DFT results

- gaseous SiH(NMe2)2, name: bis(dimethylamido)hydridosilicon: ωB97M-V//ωB97X-D3(BJ) E(cation//cation) − E(cation//neutral) -1.38 eV, anion energy change on optimisation from the neutral molecule's geometry -0.75 eV
- gaseous Hf(NCO)2, name: bis(isocyanato)hafnium: ωB97M-V//ωB97X-D3(BJ) E(cation//cation) − E(cation//neutral) -0.54 eV, anion energy change on optimisation from the neutral molecule's geometry -0.23 eV
- gaseous GeHF2Cl, name: chlorodifluorogermane: ωB97M-V//ωB97X-D3(BJ) E(cation//cation) − E(cation//neutral) -0.62 eV
- gaseous CdI2, name: cadmium diiodide: ωB97M-V//ωB97X-D3(BJ) E(cation//cation) − E(cation//neutral) -0.13 eV, anion energy change on optimisation from the neutral molecule's geometry -0.99 eV
- gaseous ZnMeEt, name: ethyl(methyl)zinc: ωB97M-V//ωB97X-D3(BJ) E(cation//cation) − E(cation//neutral) -0.50 eV
- gaseous SnCl2(C2H4), name: dichloro(ethylene)tin: ωB97M-V//ωB97X-D3(BJ) E(cation//cation) − E(cation//neutral) -0.52 eV, energy change of the anion on relaxation from the neutral geometry (anion consists of weakly bound fragments) -0.80 eV
- gaseous Ru(PF3)4, name: tetrakis(trifluorophosphine)ruthenium: ωB97M-V//ωB97X-D3(BJ) E(cation//cation) − E(cation//neutral) -1.14 eV, anion energy change on optimisation from the neutral molecule's geometry -0.99 eV
- gaseous ZnEt(OMe), name: ethyl(methoxo)zinc: ωB97M-V//ωB97X-D3(BJ) E(cation//cation) − E(cation//neutral) -0.36 eV